Simulation summary

With transition-state theory with Eckart tunneling on PBE0-D3(BJ)//ωB97X-D3(BJ), we obtain for the gas-phase ligand exchange Hf(CH3O)4 + SiH3N(CH3)2 → Hf(N(CH3)2)(CH3O)3 + SiH3OCH3 (remark: not checked against measurements; part of the path wasn't followed, so the barrier may be higher) a log10 of the rate constant in cm³ molecule⁻¹ s⁻¹ (100 °C, high-pressure limit) of -19.1, a log10 of the rate constant in cm³ molecule⁻¹ s⁻¹ (200 °C, high-pressure limit) of -18.2, a log10 of the rate constant in cm³ molecule⁻¹ s⁻¹ (300 °C, high-pressure limit) of -17.6 and a log10 of the rate constant in cm³ molecule⁻¹ s⁻¹ (400 °C, high-pressure limit) of -17.1.
Calculations on the gas-phase reaction between SiH(CH3)3 and SiF2 yielding the insertion product CH3Si(CH3)2SiHF2 with transition-state theory with Eckart tunneling on PW6B95-D3(BJ)//ωB97X-D3(BJ) (remark: the same calculation in ωB97M-V missed its lab check on rates; may be far slower at low pressure) yield a log10 of the rate constant in cm³ molecule⁻¹ s⁻¹ (100 °C, high-pressure limit) of -26.2, a log10 of the rate constant in cm³ molecule⁻¹ s⁻¹ (200 °C, high-pressure limit) of -23.6, a log10 of the rate constant in cm³ molecule⁻¹ s⁻¹ (300 °C, high-pressure limit) of -21.9 and a log10 of the rate constant in cm³ molecule⁻¹ s⁻¹ (400 °C, high-pressure limit) of -20.7.
With transition-state theory with Eckart tunneling on PBE0-D3(BJ)//ωB97X-D3(BJ), we obtain for the protolytic elimination of CH4 from SiCl(CH3)(NH2)2 + NH3 to form SiCl(NH2)3 in the gas phase (remark: the same calculation in ωB97M-V missed its lab check on rates) a log10 of the rate constant in cm³ molecule⁻¹ s⁻¹ (100 °C, high-pressure limit) of -34.9, a log10 of the rate constant in cm³ molecule⁻¹ s⁻¹ (200 °C, high-pressure limit) of -30.8, a log10 of the rate constant in cm³ molecule⁻¹ s⁻¹ (300 °C, high-pressure limit) of -28.0 and a log10 of the rate constant in cm³ molecule⁻¹ s⁻¹ (400 °C, high-pressure limit) of -26.0.
Calculations on the protolytic elimination of HF from W(NH2)3F3 + NH3 to form W(NH2)4F2 in the gas phase with transition-state theory with Eckart tunneling on ωB97M-V//ωB97X-D3(BJ) (remark: this method missed its lab check on rates) yield a log10 of the rate constant in cm³ molecule⁻¹ s⁻¹ (100 °C, high-pressure limit) of -25.9, a log10 of the rate constant in cm³ molecule⁻¹ s⁻¹ (200 °C, high-pressure limit) of -23.3, a log10 of the rate constant in cm³ molecule⁻¹ s⁻¹ (300 °C, high-pressure limit) of -21.6 and a log10 of the rate constant in cm³ molecule⁻¹ s⁻¹ (400 °C, high-pressure limit) of -20.4.
With transition-state theory with Eckart tunneling on r²SCAN-D4//ωB97X-D3(BJ), we obtain for the exchange reaction WH2Br3(g) + AlH3(g) → WH3Br2(g) + AlH2Br(g) (remark: not checked against measurements; in ωB97M-V at 300 °C it's limited by collisions, so only an upper bound; overstated, as the saddle lies below the reactants; the pair may be trapped as a complex; strong spin-orbit coupling is left out) a log10 of the rate constant in cm³ molecule⁻¹ s⁻¹ (100 °C, high-pressure limit) of -9.4, a log10 of the rate constant in cm³ molecule⁻¹ s⁻¹ (200 °C, high-pressure limit) of -9.3, a log10 of the rate constant in cm³ molecule⁻¹ s⁻¹ (300 °C, high-pressure limit) of -9.3 and a log10 of the rate constant in cm³ molecule⁻¹ s⁻¹ (400 °C, high-pressure limit) of -9.3.
With transition-state theory with Eckart tunneling on ωB97M-V//ωB97X-D3(BJ), we obtain for the exchange reaction Mo(CH2CHCH2)4(g) + SiH2Cl2(g) → Mo(CH2CHCH2)3Cl(g) + SiH2ClCH2CHCH2(g) (remark: not checked against measurements; part of the path wasn't followed, so the barrier may be higher) a log10 of the rate constant in cm³ molecule⁻¹ s⁻¹ (100 °C, high-pressure limit) of -30.6, a log10 of the rate constant in cm³ molecule⁻¹ s⁻¹ (200 °C, high-pressure limit) of -27.2, a log10 of the rate constant in cm³ molecule⁻¹ s⁻¹ (300 °C, high-pressure limit) of -25.0 and a log10 of the rate constant in cm³ molecule⁻¹ s⁻¹ (400 °C, high-pressure limit) of -23.4.
Calculations on the gas-phase abstraction Sc(Me-amd)Cp2 + OH → Sc(CH3NC(CH2)NCH3)Cp2 + H2O (Me-amd: N,N'-dimethylacetamidinate) with transition-state theory with Eckart tunneling on r²SCAN-D4//ωB97X-D3(BJ) (remark: not checked against measurements) yield a log10 of the rate constant in cm³ molecule⁻¹ s⁻¹ (100 °C, high-pressure limit) of -10.0, a log10 of the rate constant in cm³ molecule⁻¹ s⁻¹ (200 °C, high-pressure limit) of -10.7, a log10 of the rate constant in cm³ molecule⁻¹ s⁻¹ (300 °C, high-pressure limit) of -11.1 and a log10 of the rate constant in cm³ molecule⁻¹ s⁻¹ (400 °C, high-pressure limit) of -11.4.
Calculations on the gas-phase protolysis Ti(CH3CH(CH3)O)4 + HI → Ti(CH3CH(CH3)O)3I + CH3CH(CH3)OH with transition-state theory with Eckart tunneling on PBE0-D3(BJ)//ωB97X-D3(BJ) (remark: the same calculation in ωB97M-V missed its lab check on rates; overstated, as the saddle lies below the reactants; another path may be far faster) yield a log10 of the rate constant in cm³ molecule⁻¹ s⁻¹ (100 °C, high-pressure limit) of -9.7, a log10 of the rate constant in cm³ molecule⁻¹ s⁻¹ (200 °C, high-pressure limit) of -10.2, a log10 of the rate constant in cm³ molecule⁻¹ s⁻¹ (300 °C, high-pressure limit) of -10.8 and a log10 of the rate constant in cm³ molecule⁻¹ s⁻¹ (400 °C, high-pressure limit) of -11.2.
Calculations on the protolytic elimination of HBr from BBr2Cl + HCl to form BBrCl2 in the gas phase with transition-state theory with Eckart tunneling on PW6B95-D3(BJ)//ωB97X-D3(BJ) (remark: the same calculation in ωB97M-V missed its lab check on rates) yield a log10 of the rate constant in cm³ molecule⁻¹ s⁻¹ (100 °C, high-pressure limit) of -24.5, a log10 of the rate constant in cm³ molecule⁻¹ s⁻¹ (200 °C, high-pressure limit) of -22.1, a log10 of the rate constant in cm³ molecule⁻¹ s⁻¹ (300 °C, high-pressure limit) of -20.4 and a log10 of the rate constant in cm³ molecule⁻¹ s⁻¹ (400 °C, high-pressure limit) of -19.3.